- AlTa [No. 65], (010) face: the study of adsorption in the RPA (on RPBE's orbitals and structures) RPA energy of atop CO relative to its most stable non-atop site 0.26 eV
- IrZrHf [No. 62]: r2SCAN magnetic moment per atom 0.0 μB per atom